Simulation summary

| Crystal | Space group | Case | Theory | Result |
|---|---|---|---|---|
| Sb2 Zr1 | Fddd, No. 70 | -1.5% biaxial strain parallel to (100) | PBE | DOS near E_F (about ±0.2 eV) 0.641 states/eV per atom; mean biaxial stress (tension positive) -2.632 GPa |
| Cd4 S3 Te1 | P3m1, No. 156 | - | vdW-DF-C09 | average volume per atom 27.2 Å3/atom |